| Crystal | Symmetry | Theory | Result |
|---|---|---|---|
| Ni2AuTeO6 | P1 | r²SCAN+U | density 7.65 g/cm³; energy above competing phases 139 meV/atom |
| manganese palladium nitride (Mn7PdN2) | P4/mmm, No. 123 | r2SCAN | formation energy -0.4 eV per atom |